Computed values

| Compound | Symmetry | Case | Functional | Remark | Result |
|---|---|---|---|---|---|
| bare MgO(100) | - | C atom (bonded to H, O and 2 C; one of 4 alike) of intact adsorbed Ti(OiPr)4, coverage 0.57 per nm² | PBEsol ΔSCF on r²SCAN+rVV10 geometries | not checked against measurements | core-level C 1s binding-energy shift (relative to C bonded to H, O and 2 C in gaseous Ti(OiPr)4) -1.00 eV |
| amorphous oxide with a metal composition of In:Ga:Zn = 2:3:1 | - | O atom (bonded to 1 In and 2 Ga; 3.82 Å from the defect) at an O vacancy (charge +2; the missing O was bonded to 2 In, 1 Ga and 1 Zn; nearest metals In at 2.0 Å, Zn at 2.0 Å, In at 2.4 Å, Ga at 2.6 Å and Ga at 3.6 Å) | HSE06 on r²SCAN geometries | such values missed their lab check; a learned potential made the glass | quadrupole coupling C_Q of ¹⁷O 5.33 MHz |
| reactant complex of the gas-phase oxidative addition Cu(acac) + SiH2Cl2 → Cu(SiH2Cl)(acac)Cl | - | singlet; acac: acetylacetonate | r²SCAN-D4//ωB97X-D3(BJ) | not checked against measurements | enthalpy at 298 K relative to the separated reactants -75.5 kJ/mol |
| MoC | P-6m2 | La on Mo's site, rich limits set by the pure elements or spontaneous vacancies, ignoring other compounds | PBEsol on r²SCAN geometries | not checked against measurements | solution energy (Mo-rich, La from bulk La) 6.02 eV; solution energy (C-rich, La from bulk La) 5.57 eV |
| amorphous In-Zn oxide (In:Zn = 5:1) | - | O atom (bonded to 3 In at 2.08 to 2.14 Å), defect-free, quenched sample 4 | r²SCAN with semicore states | such values missed their lab check; a learned potential made the glass | quadrupole coupling C_Q of ¹⁷O 4.92 MHz |
| sapphire (Al2O3) | - | nearest-neighbor Hf_Al–O_i pair, charge -1, C1 symmetry, local vibrational mode: the 2nd highest of 3, mostly of atoms other than the defect's O | PBEsol at r²SCAN's lattice | its lab check passed, but had no case like this | harmonic wavenumber (80-site cell, one k-point) 930 cm-1 |
| Si0.5Ge0.5(100)-(2×1) with the single dangling bond of every dimer atom passivated by H | - | band of the symmetric C-H stretch of CH3 bonded to N (2 modes per cell) at the reacting site after the step Si-H* + Hf(NEtMe)4 → Si-Hf(NEtMe)3* + HNEtMe, lateral cell size 1.2 nm² | rev-vdW-DF2 | one random arrangement of the alloy; the product may have lower forms | harmonic wavenumber (intensity-weighted mean) 2852 cm-1 |
| atomic H on the Mo/Si-terminated tetragonal MoSi2(110) surface | - | most favorable site, 1.9 H atoms nm⁻² | rev-vdW-DF2 | - | vibrational frequency of H in the fixed host (lowest of three modes) 235 cm⁻¹; vibrational frequency of H in the fixed host (middle of three modes) 325 cm⁻¹; vibrational frequency of H in the fixed host (highest of three modes) 1662 cm⁻¹ |